First-principles data

CaPt2 (P63/mmc), r2SCAN structure by r2SCAN + Boltzmann transport with a constant mean free path (remark: this method missed its lab check) => apparent carrier conc. n_Hall at 295 K (from magnitude of avg. RH) 1.42 ×10²² cm⁻³, ratio of Hall mobility to mean free path (in nm) at 295 K 2.08 cm²/Vs
CuSe2 (Pa-3, No. 205), r2SCAN structure by r2SCAN + Boltzmann transport with a constant mean free path (remark: this method missed its lab check) => apparent carrier conc. n_Hall at 295 K (from magnitude of avg. RH) 3.08 ×10²² cm⁻³, ratio of Hall mobility to mean free path (in nm) at 295 K 1.33 cm²/Vs
Ca2Ag7 (Cmcm), r2SCAN structure, axes b < a < c by r2SCAN+SOC + Boltzmann transport with a constant mean free path (remark: the same calculation in r2SCAN missed its lab check) => apparent carrier conc. n_Hall at 295 K (from magnitude of avg. RH) 1.66 ×10²² cm⁻³, ratio of Hall mobility to mean free path (in nm) at 295 K 2.24 cm²/Vs
YBi2Cu2O4Se2 (I4/mmm), r2SCAN structure by r2SCAN + Boltzmann transport with a constant mean free path (remark: this method missed its lab check; so anisotropic that a polycrystal's value can lie far from the mean; numerically unsure, as it hardly conducts in one direction) => apparent carrier conc. n_Hall at 295 K (from magnitude of avg. RH) 1.82 ×10²² cm⁻³